Simulation summary

We ran r²SCAN molecular dynamics on the recoil ejection of HfCl from the surface of amorphous HfO₂ surface with 6.7 nm⁻² OH, modified by OH→Cl replacement at 5.0 nm⁻² (13.25 eV kick of the HfCl group as a whole away from the surface along its normal, attached through 3 Hf-O and 2 Hf-Cl bonds, Hf 2.36 Å below the topmost atom, 1.19 nm² cell at 0 K, one trajectory, fragment = kicked atoms with any co-departing ligands, minus dropped ones) (remark: may be off, as the trajectory didn't conserve energy well; a learned potential made the glass) and found that its Δz(t = 200.73 fs) of the outgoing fragment is 3.51 Å and its Δz(t = 265.23 fs) of the outgoing fragment is 4.01 Å. When the recoil ejection of Ti(OH) from the surface of hydroxylated anatase TiO2(001), with 4.7 terminal OH per nm² (Ti(OH) given 16.73 eV along the outward surface normal as one unit, bound by 4 Ti-O bonds, Ti 2.25 Å beneath the top atom, 1.28 nm² cell, T = 0 K, one MD run, leaving fragment counted as the kicked atoms and any ligands that stayed on them, without those that detached) is calculated with r²SCAN molecular dynamics, the Δz(t = 7.63 fs) of the outgoing fragment is 0.53 Å, the Δz(t = 15.18 fs) of the outgoing fragment is 1.01 Å, the Δz(t = 24.36 fs) of the outgoing fragment is 1.53 Å, the Δz(t = 34.78 fs) of the outgoing fragment is 2.01 Å, the Δz(t = 48.9 fs) of the outgoing fragment is 2.52 Å and the Δz(t = 67.44 fs) of the outgoing fragment is 3.02 Å. We ran r²SCAN molecular dynamics on the recoil ejection of AlF from the surface of reconstructed F-terminated a-Al₂O₃ surface (single trajectory, E_recoil = 20.1 eV, AlF with its bridging ligands kicked collectively along the outward normal, 3 Al–O + 1 F–Al bonds to the surface, Al depth 2.74 Å below the top atom, cell area 1.11 nm², 0 K, leaving fragment = kicked atoms + ligands still attached − any lost) (remark: a learned potential made the glass) and found that its Δz(t = 57.46 fs) of the outgoing fragment is 3.54 Å, its Δz(t = 72.03 fs) of the outgoing fragment is 4.01 Å, its Δz(t = 97.56 fs) of the outgoing fragment is 4.52 Å and its Δz(t = 132.38 fs) of the outgoing fragment is 5.02 Å. We ran r²SCAN molecular dynamics on the recoil ejection of AlF from the surface of initially clean Al(111) with 14.5 F atoms added per nm² (kick along the outward normal to the group AlF as a whole, which has 1 Al-Al and 4 Al-F bonds to the surface and whose Al lies 1.46 Å below the highest atom, 0.83 nm² cell at 0 K, one trajectory after a recoil of 8.315 eV, the departing fragment being the kicked atoms with any ligands that hung on them, less any that have broken away) and found that its Δz(t = 134.68 fs) of the outgoing fragment is 3.53 Å, its Δz(t = 170.64 fs) of the outgoing fragment is 4.02 Å and its Δz(t = 222.94 fs) of the outgoing fragment is 4.51 Å. When the recoil ejection of Si(OH)2 from the surface of rearranged form of amorphous SiO2 with OH, then modified (added HF: 0.7 per nm²) (kick along the outward normal to the group Si(OH)2 as a whole, which has 2 Si-O bonds to the surface and whose Si lies 2.52 Å below the highest atom, 1.45 nm² cell at 0 K, one trajectory after a recoil of 16.64 eV, the departing fragment being the kicked atoms with any ligands that hung on them, less any that have broken away) is calculated with r²SCAN molecular dynamics (remark: a learned potential made the glass), the Δz(t = 82.78 fs) of the outgoing fragment is 3.51 Å, the Δz(t = 103.35 fs) of the outgoing fragment is 4.00 Å, the Δz(t = 130.93 fs) of the outgoing fragment is 4.53 Å and the Δz(t = 162.43 fs) of the outgoing fragment is 5.02 Å. We ran r²SCAN molecular dynamics on the recoil ejection of Zn from the surface of rearranged form of fluorinated wurtzite ZnO(10-10), with F (kick along the outward normal to the Zn atom, which has 4 Zn-F and 1 Zn-O bonds to the surface and lies 1.34 Å below the highest atom, 1.34 nm² cell at 0 K, one trajectory after a recoil of 4.854 eV, the departing fragment being the kicked atoms with any ligands that hung on them, less any that have broken away) (remark: may be off, as the trajectory didn't conserve energy well) and found that its Δz(t = 15.32 fs) of the outgoing fragment is 0.55 Å, its Δz(t = 33 fs) of the outgoing fragment is 1.06 Å, its Δz(t = 50.99 fs) of the outgoing fragment is 1.50 Å, its Δz(t = 74.99 fs) of the outgoing fragment is 2.01 Å, its Δz(t = 104.99 fs) of the outgoing fragment is 2.53 Å and its Δz(t = 152.99 fs) of the outgoing fragment is 3.03 Å. When the recoil ejection of N from the surface of β-Si3N4(0001) with 6.0 NH2 and 6.0 NH per nm² (kick along the outward normal to the N atom, which has 3 N-Si bonds to the surface and lies 2.10 Å below the highest atom, 1.50 nm² cell at 0 K, one trajectory after a recoil of 13.11 eV, the departing fragment being the kicked atoms with any ligands that hung on them, less any that have broken away) is calculated with r²SCAN molecular dynamics, the Δz(t = 136.35 fs) of the outgoing fragment is 3.51 Å, the Δz(t = 167.79 fs) of the outgoing fragment is 4.01 Å and the Δz(t = 197.65 fs) of the outgoing fragment is 4.51 Å.